Simulation summary

crystal & space group & system & functional & remark & ¹⁰³Rh isotropic hyperfine parameter a [MHz] & anisotropic ¹⁰³Rh hyperfine constant b (A∥ = a + 2b) [MHz] \\
\hline
3C-SiC & - & rhodium at the silicon position, 3C polytype, charge -1, spin 1, about Cs symmetry, nucleus: Rh with 4 C at 2.02 Å, part of the defect and with the most spin & HSE & transition-metal guests' couplings missed their lab check; the ground state is unsure; the orbital term is left out, and may be large & 14.0 & 2.07 \\
wurtzite ZnO & P63mc & Rh on Zn's site, charge 0, spin 3/2, about C3v symmetry, nucleus: Rh with 4 O at 2.11 to 2.14 Å, part of the defect and with the most spin & r²SCAN on HSE06 geometries & transition-metal guests' couplings missed their lab check; the orbital term is left out, and may be large & 67.3 & 0.81 \\
wurtzite GaN & P63mc & interstitial Rh, charge +1, spin 1, about C3v symmetry, nucleus: Rh with 6 N at 2.22 to 2.43 Å and 6 Ga at 2.29 to 2.61 Å, part of the defect and with the most spin & PBEsol on HSE06 geometries & transition-metal guests' couplings missed their lab check; the orbital term is left out, and may be large & 32.0 & 2.21 \\